Calculated properties

We ran DFT (r2SCAN) on sulfur at the Σ17 (530)[001] symmetric tilt boundary of bcc Mo (substituting for Mo 0.6 Å from the boundary plane, one solute atom per 0.87 nm²) (remark: this method missed its lab check) and found that its dopant or impurity segregation energy, bulk Mo substitutional site as zero (negative if trapped) is -2.01 eV.